{"compound": "tetragonal CHf₂N₃Zr₂", "space_group": "P4mm, No. 99", "method": "HSE", "V/N [Å³/atom]": 12.0}
{"compound": "tetragonal InIr₃V₂", "space_group": "P4/mmm, No. 123", "method": "r²SCAN", "N(E) within ~0.2 eV of EF [states/eV per atom]": 0.945}
{"compound": "orthorhombic AgW₅", "space_group": "Cmmm, No. 65", "system": "(001)-plane biaxial strain: +2%", "method": "EAM (force field)", "remark": "without LO-TO splitting", "highest optical phonon frequency at Γ [cm-1]": 227}
{"compound": "trigonal MnRu₂Sc₂Sn", "space_group": "P-3m1, No. 164", "method": "MACE-MPA-0 (machine-learned potential)", "heat of formation [eV/atom]": -0.42}
{"compound": "Ba2Er2O5", "space_group": "C2/m", "method": "HSE", "magnetization M [Bohr magnetons per atom]": 0.67}
{"compound": "TaZnAl2", "space_group": "I-4m2", "method": "PET-OMat-S (machine-learned potential)", "remark": "without LO-TO splitting", "highest optical phonon frequency at Γ [cm-1]": 356}
{"compound": "monoclinic AsCdClO₂", "space_group": "P2₁/m, No. 11", "method": "PBEsol+D3(BJ)", "mean high-frequency relative permittivity": 4.453, "mean long-wavelength refractive index": 2.110}
{"compound": "Pb2SeTe", "space_group": "I-42d", "method": "r²SCAN", "mass per unit volume [g/cc]": 5.866, "mean nearest-neighbor separation [Å]": 3.011, "lattice parameter a [Å]": 7.046, "c [Å]": 14.16, "Pb-site bond length averaged over the 4 nearest neighbours [Å]": 3.059}
{"compound": "monoclinic CaPb₄S₂Se₃", "space_group": "Cm, No. 8", "method": "GGA-PBEsol", "calculated direct band gap [eV]": 0.933}
{"compound": "tetragonal CoCuRuTi₃", "space_group": "P4mm, No. 99", "method": "r²SCAN", "N(E) within ~0.4 eV of EF [states/eV per atom]": 0.865}
{"compound": "tetragonal Cd₂STe", "space_group": "P-4m2, No. 115", "system": "uniaxially strained by +1.2% along [100]", "method": "Stillinger-Weber (force field)", "V/N [Å³/atom]": 29.3}
{"compound": "cubic AsF₆NaRb₂", "space_group": "Fm-3m, No. 225", "method": "r²SCAN", "remark": "without LO-TO splitting", "highest optical phonon frequency at Γ [cm-1]": 486}